Computed values

formula & symmetry & case & functional & remark & result \\
\hline
α-V2Zn3O8 & - & bromine substitutional on oxygen (Br_O) (4-fold site), 1 out of 16 & r2SCAN & - & substitutional energy 3.57 eV \\
Zn5HgS4Te2 & R3, #146 & neutral zinc-site vacancy (V_Zn) (site 1 of 3), 24-site supercell, all Δμ = 0 relative to the elemental phases & LDA & doubtful: it includes the strain energy of another functional's geometry & formation enthalpy 2.82 eV \\
Mg6Ag2Ga & P-3m1 & neutral Ag vacancy, 36-atom cell & N12-SX & - & N(E) within ~0.4 eV of E_F 0.248 states/eV per atom \\
1T-PdSe2 & P-3m1 & sheet, 1 layer & BEEF-vdW & - & ionization energy 5.67 eV \\
SnInAg6 & P-6m2, #187 & antimony substitutional on tin (Sb_Sn), 1 out of 6 & PBEsol & - & N(E) within ~0.4 eV of E_F 0.285 states/eV per atom \\
SnInAgZr & Pmmm, #47 & - & r2SCAN & - & V/N 21.0 Å³ per atom \\
Co5Al6 & C2/m & Ga substituting for Al (12-fold site), 1 in 18 & rev-vdW-DF2 & - & N(E) within ~0.4 eV of E_F 0.458 states/eV per atom \\
PbSnCrHf6 & P-6, #174 & - & rSCAN & - & N(E) within ~0.4 eV of E_F 0.786 states/eV per atom \\
Ir4LaB4 & P4_2/n, #86 & (001) facet, film 5.9 angstroms in thickness & r²SCAN+SOC & - & work function 4.29 eV \\
In5NP2As2 & Cm, #8 & (010) facet, film 6.1 angstroms in thickness & HISS & - & calculated VBM–CBM gap 1.76 eV \\
AlIn2As3 & C222_1, #20 & silicon substitutional on arsenic (Si_As) (next to 2 Al and 2 In), 1 out of 12 & vdW-DF3-opt1 & - & calculated occupied-unoccupied gap 0.000 eV \\
Hf3PtS4Te4 & P2/m & neutral Te vacancy (site 2 of 2), 24-atom cell & HSE06+D3(BJ) & doubtful: the average over energy may be far from the value at the Fermi level itself, and can even change the other way & N(E) within ~0.4 eV of E_F 0.246 states/eV per atom \\